According to PBE, a sheet of Ti2Pt2S4Te3Se (remark: doubtful) has a DOS within ~0.2 eV of E_F of 0.258 states/eV per atom.

According to RPBE, Ta₃CN₂ (Amm2, orthorhombic) ((001) plane strained biaxially by -3.6%) has a DOS within ~0.2 eV of E_F of 0.206 states/eV per atom.